Computed values

According to OFR2, ZnCo2V (space group P4/mmm) ([110]–[001] shear strain: +3%) has a density of states within about 0.2 eV of the Fermi level of 1.071 states/eV per atom, a mean Fermi velocity of 1.776 10⁵ m/s, an energy relative to the unstrained cell of 2.966 meV/atom and a shear stress of 2.811 GPa.
According to DFT (LDA), CrCuSe2 (space group R3m) (P = 10 GPa) has a density of states within about 0.2 eV of the Fermi level of 0.296 states/eV per atom, a mean Fermi velocity of 2.138 10⁵ m/s, a spin polarisation near the Fermi level of 30.62 % and a largest spin moment on one atom of 2.627 μB.
According to DFT-PBEsol, L12 Ni3Mn (+0.8% biaxial strain parallel to (001)) has a density of states within about 0.2 eV of the Fermi level of 1.130 states/eV per atom, a mean Fermi velocity of 2.398 10⁵ m/s, a spin polarisation near the Fermi level of 13.32 %, a largest spin moment on one atom of 3.071 μB, an energy relative to the unstrained cell of 1.098 meV/atom and a mean in-plane stress, positive in tension of 2.058 GPa. Measurements on unstrained Ni3Mn (Pm-3m) find an ordered moment of 3.2 μB (for Mn, ordered alloy).
At the r2SCAN+rVV10 level, PtPd2ReO6 (space group Cmmm) shows a density of states within about 0.2 eV of the Fermi level of 0.575 states/eV per atom.